Calculated properties

Within DFT-HSE06, the $\mathrm{O_{F}}$–$\mathrm{La_{Ca}}$ center in fluorite calcium difluoride (remark: the host may rearrange around La_Ca–O_F(+2); shallow levels aren't counted) is found to have a maximum stable charge of 2 e.
Within DFT-HSE06, the (10-1) surface of Ba5CaTe6 (space group C2/m) (ending in Te over Ba5CaTe4, from the bulk band edges) is found to have an electron affinity χ of 2.48 eV.
A $\mathrm{F_{S}}$ center in Cu$_{2}$AgPS$_{4}$ (space group #121) was studied in DFT-HSE06, where its (+/-) level relative to the valence band maximum equals 1.26 eV and its (+/-) level's depth below the conduction band minimum equals 1.28 eV.
Within r2SCAN+rVV10 with HSE06 band edges, a $\mathrm{Va_{Ga}}$ center in GaCd$_{2}$AgSe$_{4}$ (space group #121) (defect formation energy minimized over growth conditions) (remark: further charges may be stable) is found to have a defect formation energy at the valence band maximum (q = +3) of 2.06 eV, a defect formation energy at the valence band maximum (q = +2) of 1.93 eV, a defect formation energy at the valence band maximum (q = +1) of 2.11 eV, a defect formation energy at the valence band maximum (q = 0) of 2.23 eV, a defect formation energy at the valence band maximum (q = -1) of 3.02 eV and a defect formation energy at the valence band maximum (q = -2) of 3.97 eV.
A $\mathrm{Va_{O}}^{×}$ center in Fe$_{3}$YBa$_{2}$O$_{8}$ (space group #123) (2h site at (0.5, 0.5, 0.32), O-rich conditions) was studied in r2SCAN+U, where its E$_{f}$ equals 3.76 eV.
Within DFT-HSE06, a $\mathrm{Va_{N}}$ center in orthorhombic zinc silicon nitride (space group #33) (4a (0.11, 0.15, 0.41)) (remark: further charges may be stable) is found to have a photoluminescence linewidth at 300 K for recombination of a valence-band hole with the defect in charge state 0 of 0.59 eV.
A $\mathrm{Va_{Cr}}$ center in CrSr$_{2}$N$_{3}$ (space group #2) was studied in r2SCAN with HSE06 band edges, where its (2+/+) level relative to the valence band maximum equals 0.31 eV, its (2+/+) level's depth below the conduction band minimum equals 1.64 eV, its (+/0) level relative to the valence band maximum equals 1.26 eV and its donor ionization energy (+/0) equals 0.70 eV.
A dilute solid solution of indium in C49 zirconium disilicide was studied in DFT-r2SCAN (remark: it replaces Si; with a chemical potential of -0.01 eV for the replaced atom), where its solution energy E$_{sol}$ (elemental solute reference) equals 0.57 eV.